an O vacancy with added H near the interface of amorphous Al2O3 on SnO(001), 2.7 Å into the SnO from interface 1 by r2SCAN+rVV10 (remark: one site in one model; shallow levels aren't counted; the passivant doesn't stay bonded at the defect; includes a wider rearrangement of the stack; its depth differs with its charge) → stable charge state across the SnO band gap 3 e